Calculated properties

## ZrCuAl2 in P4/mmm, (111) surface
r2SCAN meta-GGA results
work function Φ: 3.92 eV